Computed values

4H-CSi in P6_3mc, Be-for-Si substitution (BeSi), polytype 4H, defect charge -2, Si position with 4-fold C coordination at 1.89-1.90 Å; r2SCAN meta-GGA (remark: such values missed their lab check); C 1s core-electron binding energy shift ΔCEBE referenced to defect-free bulk (initial-state model, mean of 4 atoms at a distance of 1.9 Å from the defect centre) -1.74 eV